With HSE06, we obtain for monoclinic B1 Ba1 Cu1 Se3 [P2₁] a calculated least direct gap of 3.07 eV, a calculated band gap with spin-orbit coupling of 2.95 eV, a density of 4.73 g/cm³ and an energy above competing phases of 20 meV/atom.
With r2SCAN+U, we obtain for monoclinic Cu3 Na5 O12 Ti4 [C2/m] (remark: without LO-TO splitting) a highest zone-center phonon frequency of 748 cm-1.
With Boltzmann equation in PET-OMat, on a structure that the potential relaxed and DFT didn't, we obtain for SrVB2O6 [R-3] (temperature: 300, grain: 50) a mean lattice thermal conductivity in grains of 50 nm at 300 K by the Boltzmann equation in a learned potential of 3.23 W/(m K).
Calculations on cubic C1 N3 Sc4 [Pm3̄m] with r2SCAN yield a net magnetic moment of 0.0 μB/atom.
Calculations on tetragonal Cu1 K2 O7 V2 [P4̄2₁m] with r2SCAN+rVV10 yield a formation energy of -2.3 eV/atom.
Calculations on LiZr2RhIrCuSn2 [P-4m2] with r2SCAN+rVV10 yield a formation energy of -0.7 eV/atom.
With r2SCAN, we obtain for the (010) surface of Ag2PdPtS4 [Pbam] a surface energy of 0.7 J/m2.
Calculations on monoclinic Fe1 Mn3 Ni6 [Cm] with r2SCAN yield a formation energy of -0.2 eV/atom.
With HSE06, we obtain for rhombohedral Ba3 O6 Ru1 Y1 [R3̄c] a strength of the strongest infrared line in HSE06 of 1845 km/mol per formula unit, a strength per volume of all the infrared lines in HSE06 of 42.79 km/mol per Å³, a share of the strongest infrared line in the strength of all, in HSE06 of 24 % and a highest vibration at Γ, without the longitudinal shift, in HSE06 of 569 cm⁻¹.
Calculations on monoclinic Bi2 F8 Hg4 O2 Ta1 [Pc] with r2SCAN+rVV10 yield a density of 9.19 g/cm³, an energy above competing phases of 95 meV/atom, a cohesive energy of 3.82 eV/atom and a states at Fermi level of 0.09 per eV per atom.
With r2SCAN+rVV10, we obtain for rhombohedral Ge3 Pt4 Si1 Te4(213̄1) [R3] (remark: may be polar) a surface energy of 1.2 J/m2.
With r2SCAN, intrinsic part, bands filled at 300 K, we obtain for tetragonal As1 Sb2 Ta5 [I4/mcm] a spin Hall conductivity in r2SCAN of -450 ħ/e S/cm and a spin Hall conductivity in r2SCAN with the spin along its own flow of 327 ħ/e S/cm.
Calculations on the (041) surface of CuAl2Si2As5 [C2] with r2SCAN (remark: may be polar) yield a surface energy of 0.9 J/m2.
With r2SCAN, we obtain for orthorhombic Bi1 Cs1 Ge1 [Pnma] a density of 5.22 g/cm³, an energy above competing phases of 55 meV/atom and a cohesive energy of 2.58 eV/atom.
Calculations on monoclinic O8 Si1 Te2(110) [P2/c] with r2SCAN yield a surface energy of 1.1 J/m2.
Calculations on orthorhombic Cs2 Te3 [Cmc2₁] with r2SCAN+rVV10 yield a calculated least direct gap of 0.90 eV.
With r2SCAN+rVV10, we obtain for rhombohedral Cu3 Ge1 In6 Se13 Tl1(101̄1) [R3] (remark: perhaps lowered by a distortion) a surface energy of 0.5 J/m2.
Calculations on orthorhombic Nb1 P2(010) [Cmc2₁] with r2SCAN yield a surface energy of 1.1 J/m2.
Calculations on rhombohedral Al9 Bi2 Sb9 [R3m] with r2SCAN yield a net magnetic moment of 0.0 μB/atom.
With PBEsol, we obtain for Th4C3As [R-3m] a calculated band gap of 0.0 eV.
Calculations on orthorhombic O6 Sn1 Ta2 [Pnma] with HSE06 yield a calculated band gap of 2.9 eV.
Calculations on AgCd3Ga5AlN6 [P3m1] with r2SCAN yield a formation energy of -0.5 eV/atom.
With HSE06, we obtain for monoclinic Na2 O5 Si2 [P2₁] a calculated least direct gap of 6.42 eV.
Calculations on Y3CO [C2/m] (spin-orbit: if heavy) with r2SCAN yield a logarithmic mean energy of the phonons that couple of 24.2 meV and a product of λ and the phonons' mean square energy in r2SCAN, with any correction for spin-orbit coupling of 287 meV².